DFT results

1. Sr2Pd6SiSb (space group #12): r2SCAN meta-GGA mean Bader charge (Sr) 1.46 e, mean Bader charge (Pd) -0.61 e, mean Bader charge (Si) 0.79 e, mean Bader charge (Sb) -0.05 e
2. TaNiSe5 (space group #63): r2SCAN+rVV10 mean Bader charge (Ni) 0.47 e, mean Bader charge (Ta) 1.83 e, mean Bader charge (Se) -0.46 e
3. Ce2Ir2Pb (space group #127): r2SCAN meta-GGA mean Bader charge (Ce) 1.44 e, mean Bader charge (Ir) -1.31 e, mean Bader charge (Pb) -0.26 e
4. TiCuGe (space group #189): r2SCAN meta-GGA mean Bader charge (Ti) 1.32 e, mean Bader charge (Cu) -0.27 e, mean Bader charge (Ge) -1.05 e
5. iridium monoboride (space group #63): r2SCAN meta-GGA mean Bader charge (Ir) -0.47 e, mean Bader charge (B) 0.47 e
6. orthorhombic antiperovskite Ca3GeO (space group #62): r2SCAN meta-GGA mean Bader charge (Ca) 1.37 e, mean Bader charge (Ge) -2.54 e, mean Bader charge (O) -1.56 e
7. SrPt2AlGe (space group P4/nmm): r2SCAN meta-GGA mean Bader charge (Sr) 1.42 e, mean Bader charge (Pt) -1.75 e, mean Bader charge (Al) 1.83 e, mean Bader charge (Ge) 0.26 e
8. Mg3Rh4Al (space group #123): r2SCAN meta-GGA mean Bader charge (Mg) 1.59 e, mean Bader charge (Rh) -1.69 e, mean Bader charge (Al) 2.00 e
9. Bi2TiO5 (space group #62): r2SCAN meta-GGA mean Bader charge (Bi) 2.00 e, mean Bader charge (Ti) 2.26 e, mean Bader charge (O) -1.25 e
10. Y2ScMg3 (space group #123): r2SCAN meta-GGA mean Bader charge (Y) 1.00 e, mean Bader charge (Sc) 0.88 e, mean Bader charge (Mg) -0.96 e
11. LaPd4Ag2 (space group #139): r2SCAN meta-GGA mean Bader charge (La) 1.63 e, mean Bader charge (Pd) -0.40 e, mean Bader charge (Ag) -0.01 e
12. Rh6In2C (space group #123): r2SCAN meta-GGA mean Bader charge (Rh) -0.16 e, mean Bader charge (In) 0.83 e, mean Bader charge (C) -0.70 e
13. Fr2ZnF6 (space group #225): r2SCAN meta-GGA mean Bader charge (Fr) 0.96 e, mean Bader charge (Zn) 1.81 e, mean Bader charge (F) -0.62 e
14. PtAgAu (space group #12): r2SCAN meta-GGA mean Bader charge (Pt) -0.20 e, mean Bader charge (Ag) 0.28 e, mean Bader charge (Au) -0.08 e
15. C2H16N2Na4O16P4Zn (space group #2): r2SCAN+rVV10 mean Bader charge (H) 0.52 e
16. Mn2PuSe4 (space group #63): r2SCAN meta-GGA mean Bader charge (Mn) 1.21 e, mean Bader charge (Pu) 1.73 e, mean Bader charge (Se) -1.03 e
17. FeCo2GaN (space group #123): r2SCAN meta-GGA mean Bader charge (Fe) 0.60 e, mean Bader charge (Co) 0.29 e, mean Bader charge (Ga) 0.19 e, mean Bader charge (N) -1.37 e
18. WMo3Se4S4 (space group #156): r2SCAN+rVV10 mean Bader charge (W) 1.15 e, mean Bader charge (Mo) 1.23 e, mean Bader charge (Se) -0.54 e, mean Bader charge (S) -0.67 e
19. K3Na2TiF9 (space group #164): r2SCAN meta-GGA mean Bader charge (K) 0.90 e, mean Bader charge (Na) 0.90 e, mean Bader charge (Ti) 2.54 e, mean Bader charge (F) -0.78 e
20. PuCoSn (space group #189): r2SCAN meta-GGA mean Bader charge (Pu) 1.10 e, mean Bader charge (Co) -0.71 e, mean Bader charge (Sn) -0.39 e
21. C10H18N2O7Zn (space group #2): r2SCAN+rVV10 mean Bader charge (N) -1.18 e, mean Bader charge (H) 0.34 e, mean Bader charge (Zn) 1.28 e, mean Bader charge (C) 0.40 e, mean Bader charge (O) -1.27 e
22. Na3AlCr2S6 (space group #12): r2SCAN meta-GGA mean Bader charge (Na) 0.85 e, mean Bader charge (Al) 2.36 e, mean Bader charge (Cr) 1.43 e, mean Bader charge (S) -1.30 e
23. Sr2Ir2InSn3 (space group #8): r2SCAN meta-GGA mean Bader charge (Sr) 1.37 e, mean Bader charge (Ir) -1.52 e, mean Bader charge (In) 0.11 e, mean Bader charge (Sn) 0.06 e
24. La3Cu6Ga5 (space group #71): r2SCAN meta-GGA mean Bader charge (La) 1.41 e, mean Bader charge (Cu) -0.39 e, mean Bader charge (Ga) -0.37 e
25. LiAg2AsS4 (space group #121): r2SCAN meta-GGA mean Bader charge (Li) 0.90 e, mean Bader charge (Ag) 0.44 e, mean Bader charge (As) 1.19 e, mean Bader charge (S) -0.74 e
26. RbKPb2Sb2 (space group #156): r2SCAN+rVV10 mean Bader charge (Rb) 0.73 e, mean Bader charge (K) 0.76 e, mean Bader charge (Pb) -0.01 e, mean Bader charge (Sb) -0.73 e
27. BaMg2Au (space group #63): r2SCAN meta-GGA mean Bader charge (Ba) 1.09 e, mean Bader charge (Mg) 0.95 e, mean Bader charge (Au) -2.99 e
28. YMg2Au2Ga2 (space group #166): r2SCAN meta-GGA mean Bader charge (Y) 1.71 e, mean Bader charge (Mg) 1.54 e, mean Bader charge (Au) -2.21 e, mean Bader charge (Ga) -0.18 e
29. Ba3GaS4Cl (space group Pnma): r2SCAN+rVV10 mean Bader charge (Ba) 1.52 e, mean Bader charge (Ga) 1.27 e, mean Bader charge (S) -1.25 e, mean Bader charge (Cl) -0.84 e
30. BaTiNb2O8 (space group #12): r2SCAN meta-GGA mean Bader charge (Ba) 1.69 e, mean Bader charge (Ti) 2.42 e, mean Bader charge (Nb) 2.70 e, mean Bader charge (O) -1.19 e
31. Co2GeO3 (space group #2): r2SCAN+U mean Bader charge (Co) 1.29 e, mean Bader charge (Ge) 1.33 e, mean Bader charge (O) -1.31 e
32. MoMn2PtN (space group #123): r2SCAN meta-GGA mean Bader charge (Mo) 1.09 e, mean Bader charge (Mn) 0.99 e, mean Bader charge (Pt) -1.42 e, mean Bader charge (N) -1.64 e